DFT results

r2SCAN+rVV10 gives the reaction Ta(NMe2)5 → Ta(NMe2)4* + NMe2* (Ta(NMe2)5 = pentakis(dimethylamido)tantalum) at a full inhibitor layer of butanethiol (bound by BuSH → C4H9S* + ½ H2; 5.7 per nm²) on bare Ru(0001) (1.57 nm² cell) (remark: not checked against measurements; a surface atom is drawn up, over an unknown barrier; the top may be a constrained point on the way into the layer) an apparent activation energy relative to the separated reactants of 6.54 eV and a TS energy on the inhibited surface relative to that on the uninhibited surface, each at its best site of 8.86 eV.
r2SCAN+rVV10 predicts that the reaction N-[C2H6ClSi]* + Ru(EtCp)2 → N-Ru(EtCp)* + [C2H6ClSi]EtCp (Ru(EtCp)2 = bis(ethylcyclopentadienyl)ruthenium) at a full inhibitor layer of dichlorodimethylsilane (bound by SiMe2Cl2 + H* → SiC2H6Cl* + HCl; 2.6 per nm²), less one molecule per cell, on amorphous Si3N4 film surface with NH2 and NH site densities of 4.3 and 4.3 nm⁻², respectively (1.16 nm² cell) (remark: not checked against measurements; from a constrained structure, not a true saddle; its edge-sharing tetrahedra may be unusually reactive; one patch of a glass that a learned potential made; the slab has a lower form) has an apparent activation energy relative to the separated reactants of 5.11 eV and an Ea from the adsorbed state of 6.04 eV.